Simulation summary

According to r2SCAN meta-GGA, tetragonal Ba2Mg5In3 (space group P-4m2, no. 115) has an average volume per atom of 30.6 Å^3/atom. At the r2SCAN meta-GGA level, elpasolite K2NaInF6 shows an EFG V_zz (K) of 0.00 ×10²¹ V/m², an EFG V_zz (Na) of 0.00 ×10²¹ V/m², an EFG V_zz (In) of 0.00 ×10²¹ V/m², an EFG V_zz (F) of 6.29 ×10²¹ V/m² and an EFG asymmetry parameter η at the F site of 0.00. At the r²SCAN+rVV10 level, rhombohedral K3Ac3NpS8 (space group R-3m, no. 166) shows a NN Np–S separation of 2.73 Å, a NN Ac–S separation of 2.97 Å and a NN K–S separation of 3.24 Å. According to r2SCAN meta-GGA, hexagonal La2PdP2 (space group P6_3/mmc, no. 194) has an elastic stiffness constant C11 of 154 GPa, an elastic stiffness constant C12 of 71.7 GPa, an elastic stiffness constant C13 of 64.6 GPa, an elastic stiffness constant C33 of 136 GPa and an elastic stiffness constant C44 of 49.7 GPa. According to r²SCAN shifted to the HSE06 gap, monoclinic NaLiCeS3 (space group P2_1/m, no. 11) has a refractive index n (λ → ∞) of 2.43, an optical permittivity ε_opt of 5.89, a RI at 589 nm of 2.81, an optical birefringence (λ → ∞) of 0.220, a birefringence at a wavelength of 589 nm of 0.364 and a direct absorption onset at α = 1 μm⁻¹ of 2.32 eV. According to r2SCAN meta-GGA, orthorhombic Sc3Mg (space group Immm, no. 71) has a Sc 3d orbital occupancy per atom of 1.9 and a centre of gravity of the occupied Sc 3d states with respect to the Fermi energy of -0.80 eV. According to r²SCAN + SOC, tetragonal Mg4ReN5 (space group I4, no. 79) has a hole-band spin splitting of 5 meV and a spin splitting of the conduction band of 140 meV. According to r2SCAN meta-GGA, orthorhombic La2Zn3Ge4 (space group Cmce, no. 64) has a width of the energy range where the principal components of Re ε differ in sign of 0.00 eV and a mean imaginary part of the interband dielectric function from 800 to 2500 nm of 36. According to r2SCAN meta-GGA, orthorhombic AgMnSnS4 (space group Imma, no. 74) has an absolute local spin moment on Mn including SOC of 3.72 Bohr magnetons. At the r2SCAN meta-GGA level, orthorhombic NaClO4 (space group Cmcm) shows a m_h* (∥ a) of 3.6 mₑ, a hole effective mass along b of 5.1 mₑ and a hole effective mass along [001] of 17 mₑ. At the r²SCAN+U level, monoclinic LiMnPaO5 (space group C2/c, no. 15) shows a magnetic moment on the manganese atom of 2.59 Bohr magnetons and a magnetic moment on the protactinium atom of 0.04 Bohr magnetons. At the r2SCAN meta-GGA level, orthorhombic Ag3Ga2Sn (space group Cmcm, no. 63) shows a mean Bader atomic volume of silver of 19.4 Å3, a mean Bader atomic volume of gallium of 17.5 Å3 and a mean Bader atomic volume of tin of 23.2 Å3.